pristine GaN (10$\bar{1}$0) facet, Cl atom (in Cl2HSi; bonded to Si) of reacted SiHCl3 (split into Cl2HSi (on Ga and N) and Cl (on Ga)), coverage = 1.01/nm2 by r2SCAN+rVV10 (remark: other products may be lower) => interatomic distance between bonded Cl and Si atoms 2.03 angstrom, height along the surface normal, measured from the adsorbate-free slab's topmost heavy atom 2.9 angstrom
clean W(110) surface, Cl atom (bonded to Si, and to W of the surface; one of 3 alike) of intact adsorbed SiCl4, coverage = 0.88/nm2 by r2SCAN+rVV10 (remark: at best metastable, as a reacted form is lower) => interatomic distance between bonded Cl and Si atoms 2.05 angstrom, bond length between adsorbate Cl and surface W 2.78 angstrom, height along the surface normal, measured from the adsorbate-free slab's topmost heavy atom 2.8 angstrom
AlN(0001) with 0.75 F per top-layer Al atom, Cl atom (bonded to Si, and to Al of the surface; one of 2 alike) of intact adsorbed SiH2Cl2, coverage = 1.00/nm2 by r2SCAN+rVV10 (remark: the slab has an unscreened polarization field; at best metastable, as a reacted form is lower; a bond of the surface opens) => interatomic distance between bonded Cl and Si atoms 2.09 angstrom, bond length between adsorbate Cl and surface Al 2.36 angstrom, height along the surface normal, measured from the adsorbate-free slab's topmost heavy atom 0.5 angstrom